hybrid DFT (HSE06) gives SnHf2In4O12 (P1) (remark: doubtful: it includes the strain energy of another functional's geometry) an energy of mixing from In4Sn3O12 and In4Hf3O12 in the P1 structure of 8.023 meV/atom.